Computed values

formula	space group	method	remark	E − E(P42/mnm) [meV per atom]
CO2	Pbcn	SCAN+rVV10	-	5.76
RhIn3	Pnma	optB88-vdW	doubtful: it includes the strain energy of another functional's geometry	19.05